Formula  Space group  Functional  Result  observed
tetragonal K₅Nb(CN)₈  I-4, #82  r2SCAN  E_form -0.33 eV atom⁻¹  -
tetragonal KBa₂LaF₈  I-4m2, #119  r2SCAN  potassium 3p occupation number per atom 6.0; normalized first moment of the occupied K 3p projected density of states about the VBM -8.93 eV; barium 5p occupation number per atom 5.9; normalized first moment of the occupied Ba 5p projected density of states about the VBM -8.08 eV; lanthanum 5d occupation number per atom 0.9; normalized first moment of the occupied La 5d projected density of states about the VBM -1.46 eV  -
Sc2HfGaC  P4/mmm  r2SCAN  ħω_p (intraband, unscreened) 3.27 eV; smallest eigenvalue of the unscreened plasma frequency tensor 3.10 eV; lowest plasmon frequency 0.81 eV; onset of interband transitions 1.09 eV; extent of the optically clear region above the plasmon energy 0.28 eV; percentage of solar radiation absorbed by an opaque slab 53 %  -
orthorhombic VFeCu  Cmcm, #63  r2SCAN  magnetization 0.14 T; spin polarization of the density of states at the Fermi level -34 %  -
tetragonal LaNiAuAl₂  P4/nmm, #129  r2SCAN  ρλ product along the least favorable axis 29.0 ×10⁻¹⁶ Ω m²  -
monoclinic Sc₄Mn₂Ga₃C₃  C2/c, #15  r2SCAN  plasma frequency ω_p 2.16 eV; v_F,rms 3.87 ×10⁵ m/s; bulk resistivity × electron mean free path 49.1 ×10⁻¹⁶ Ω m²; lowest Drude plasma frequency 0.42 eV; maximum plasma energy ħω_p 2.67 eV; best-axis ρλ 34.0 ×10⁻¹⁶ Ω m²  -
ilmenite NaNbO₃  -  r2SCAN  elastic shear modulus 43.5 GPa; E 112 GPa; Poisson ratio 0.29; mass density 4.25 g/cc; bulk modulus under hydrostatic loading 77.6 GPa; elastic anisotropy index Aᵁ 1.2  NaNbO3 (Pbcm): bulk modulus 157.5 GPa (298 K); NaNbO3 (orthorhombic, Pbcm): density 4.55 g/cm³
orthorhombic Sc₂Co₅B₄  Fmmm, #69  r2SCAN  elastic shear modulus 121 GPa; E 306 GPa; Poisson ratio 0.26; mass density 6.25 g/cc; bulk modulus under hydrostatic loading 211 GPa; elastic anisotropy index Aᵁ 0.21  -
tetragonal La₂ScPt₇P₃  I-4m2, #119  r2SCAN  real part of the dielectric constant at a wavelength of 633 nm 5.6; ε_2 at 633 nm 21  -
tetragonal Pd₂AgGa  P4/mmm, #123  r2SCAN  atomic volume 15.2 Å³/atom  -
trigonal CaTbInBr₆  P-31c, #163  r2SCAN+rVV10  energy spacing of the two uppermost valence bands 0.42 eV  -
Y2Pd3GaSn4  P-4m2  r2SCAN  ρλ product along the least favorable axis 57.0 ×10⁻¹⁶ Ω m²  -
hexagonal Hf₃Ti₂Sb₃  P6₃/mcm, #193  r2SCAN  average Bader charge of Hf 1.05 e; average Bader charge of Ti 0.98 e; average Bader charge of Sb -1.70 e  -
monoclinic Cu₂Co₃Mn₃O₁₆  Cm, #8  r2SCAN+U  total magnetic moment per atom 0.00 μB/atom  -
tetragonal BaCoNiAs₂  I-4m2, #119  r2SCAN  E_form -0.70 eV atom⁻¹  -
rhombohedral Zr₂AgC  R-3m, #166  r2SCAN  plasma frequency ω_p 3.31 eV; v_F,rms 3.48 ×10⁵ m/s; bulk resistivity × electron mean free path 17.3 ×10⁻¹⁶ Ω m²; lowest Drude plasma frequency 2.24 eV; maximum plasma energy ħω_p 3.73 eV; best-axis ρλ 14.3 ×10⁻¹⁶ Ω m²  -